compound & case & theory & remark & result \\
\hline
interstitial In near the interface of amorphous HfO2 on amorphous In3GaZn2O8 & 0.5 Å into the amorphous HfO2 from interface 1, bonded to 5 O at charge +3, bonded to 5 O + 1 Zn at charge +1 & HISS & one site in one model; shallow levels aren't counted; includes a wider rearrangement of the stack; the defect moves or rebonds away from this site & stable charge with the Fermi level at the VBM of amorphous In3GaZn2O8 3 e; stable charge with the Fermi level at the CBM of amorphous In3GaZn2O8 1 e \\
single Br atom inserted into amorphous Ti42Si8N50 & ensemble average over cells & r2SCAN & not checked against measurements; the glass itself settled at a site, which makes this unsure; a most stable site has a host atom moved to another place, and a lower one may have been missed; an unconverged hop may be higher; leaves out a cell with no converged saddle; a learned potential made the glass & zero-point correction to the activation energy of diffusion 0.00 eV \\